* AuCuGa4 (P4/mmm): r2SCAN meta-GGA ρλ along the c-axis 12.34 10⁻¹⁶ Ω m²
* CaBe₂P₂ (P3̄m1): r2SCAN meta-GGA formation energy from the elements -0.85 eV per atom
* Pd₃MoSe₅ (R3): HSE06 hybrid DFT computed bandgap 0.00 eV
* Mg₂LaYPd₂Si₄ (C222): PET-OMAD-S (machine-learned potential) volume per atom 18.2 Å³ per atom
* WIr4Al3 (P4/mmm): DFT (PBEsol) bulk modulus 266 GPa
* BaCa₂S₃ (Immm): DFT (PBEsol) isotropic aggregate V_S 3.101 km/s, Debye temperature from elastic wave velocities 347.8 K
* Ta₅Pt₂ (I4/mmm): r2SCAN meta-GGA formation energy from the elements -0.39 eV per atom
* In₃AlAs₂Bi₂ (P3m1), in the In₃AlAs₂Sb₂ lattice: TPSS computed bandgap 0.00 eV
* Ga₂Al₂As₃P (R3m): r2SCAN meta-GGA formation energy from the elements -0.56 eV per atom
* La₄Pb₃GeO₄ (I4mm), in the La₄SnPb₃O₄ lattice: GAM computed bandgap 0.00 eV
* MgSrCu₂ (P6₃/mmc): r2SCAN meta-GGA phonon-induced electrical resistivity parallel to the basal plane at 300 K 9.490 uOhm cm, c-axis electron-phonon resistivity at 300 K 22.08 uOhm cm, λ 0.332, electron mean free path at 300 K 11.41 nm
* Pt5Ag (Cmmm), on the lattice of Pt5Cu: SCAN+rVV10 electronic DOS in a window of about ±0.2 eV centered on the Fermi energy 0.901 states/eV per atom
* Rb₂KAu₃Bi₂ (R3̄m): DFT (PBEsol) wavenumber of the lowest-lying optical phonon at the Brillouin zone centre (negative if imaginary) 15.93 cm^-1
* LuAuSi (P63/mmc), on the lattice of LaAuSi: HSE06 hybrid DFT computed bandgap 0.00 eV
* ordered Sr₁.₇₅Ca₀.₂₅N (R3m): r2SCAN meta-GGA electronic DOS in a window of about ±0.4 eV centered on the Fermi energy 0.287 states/eV per atom
* Ga₂S₂Se (Cc), -3% biaxial (001) strain at constant perpendicular cell length: DFT (PBEsol) (remark: without LO-TO splitting) highest phonon wavenumber at q = 0 (without LO–TO splitting) 393 cm^-1